Within LAK on r2SCAN geometries, a Ga atom (neighbours O at 1.86, 1.87 and 1.87 Å; nearest metal Ga at 2.94 Å; 1.53 Å from the defect) with the most spin in its sphere at an O vacancy (charge +1; the missing O was bonded to 2 Ga and 1 Zn; nearest metals Ga at 1.5 Å, Zn at 2.3 Å, Ga at 2.4 Å, Ga at 3.0 Å and Zn at 3.5 Å) in a-Ga-Zn-O (cation ratio Ga:Zn = 5:1) (remark: not checked against measurements; a learned potential made the glass; the isotropic part lacks core polarization; this form is never the stable one in HSE06) is found to have an isotropic ⁶⁹Ga hyperfine coupling of 2914 MHz, a principal ⁶⁹Ga hyperfine value (smallest in size) of 2826 MHz, a principal ⁶⁹Ga hyperfine value (middle in size) of 2827 MHz and a principal ⁶⁹Ga hyperfine value (largest in size) of 3090 MHz.

Within HSE06 on r2SCAN geometries, a Ga atom (neighbours O at 1.82, 1.83 and 1.91 Å; nearest metal Zn at 2.96 Å; 1.91 Å from the defect) with the most spin in its sphere at an O vacancy (charge +1; the missing O was bonded to 1 In, 2 Ga and 1 Zn; nearest metals Ga at 1.9 Å, Ga at 2.1 Å, In at 2.3 Å, Zn at 2.5 Å and Ga at 2.9 Å) in InGaZnO$_4$ (amorphous, low density, 4.75 g/cm³) (remark: not checked against measurements; a learned potential made the glass; this method's Ga and In couplings were 30 to 70% too small in two measured radicals; the isotropic part lacks core polarization; this form is never the stable one in HSE06) is found to have an isotropic ⁶⁹Ga hyperfine coupling of 2414 MHz, a principal ⁶⁹Ga hyperfine value (smallest in size) of 2348 MHz, a principal ⁶⁹Ga hyperfine value (middle in size) of 2348 MHz and a principal ⁶⁹Ga hyperfine value (largest in size) of 2547 MHz.

Within LAK on r2SCAN geometries, a Ga atom (neighbours O at 1.84, 1.90, 1.93 and 2.03 Å; nearest metal Ga at 3.11 Å; 1.94 Å from the defect) at an O vacancy holding one H (charge 0; as H on metal; the missing O was bonded to 3 Ga; nearest metals Ga at 1.8 Å, Ga at 1.8 Å, Ga at 1.9 Å, Ga at 3.1 Å and Ga at 3.7 Å) in amorphous Ga2O3 (remark: not checked against measurements; a learned potential made the glass; the isotropic part lacks core polarization; this form is never the stable one in HSE06) is found to have an isotropic ⁶⁹Ga hyperfine coupling of 53.5 MHz, a principal ⁶⁹Ga hyperfine value (smallest in size) of 50.4 MHz, a principal ⁶⁹Ga hyperfine value (middle in size) of 50.9 MHz and a principal ⁶⁹Ga hyperfine value (largest in size) of 59.3 MHz.

A Ga atom (neighbours O at 1.82, 1.84 and 1.86 Å; nearest metal Ga at 3.04 Å; 1.7 Å from the defect) at an O vacancy (charge +1; the missing O was bonded to 3 Ga; nearest metals Ga at 1.7 Å, Ga at 1.8 Å, Ga at 1.9 Å, Zn at 3.5 Å and Zn at 3.5 Å) in amorphous oxide with a metal composition of In:Ga:Zn = 1:3:2 was studied in r2SCAN meta-GGA (remark: not checked against measurements; a learned potential made the glass; this method's Ga and In couplings were 30 to 70% too small in two measured radicals; the isotropic part lacks core polarization; this form is never the stable one in HSE06), where its isotropic ⁶⁹Ga hyperfine coupling equals 579 MHz, its principal ⁶⁹Ga hyperfine value (smallest in size) equals 542 MHz, its principal ⁶⁹Ga hyperfine value (middle in size) equals 546 MHz and its principal ⁶⁹Ga hyperfine value (largest in size) equals 649 MHz.